Calculated properties

With PET-OMat-S (machine-learned potential), we obtain for TiMo3V2N6 in P3m1 an energy of formation of -0.87 eV per atom. With TPSS, we obtain for FeAlGe in I4mm (remark: doubtful: it includes the strain energy of another functional's geometry) an energy of formation of -0.22 eV per atom. Calculations on TaRuCo in P63/mmc with r²SCAN yield an energy of formation of -0.24 eV per atom. With LAK, we obtain for ordered Hf0.5Zr0.5Se3 in Pm (remark: doubtful: it includes the strain energy of another functional's geometry) an energy of formation of -1.10 eV per atom.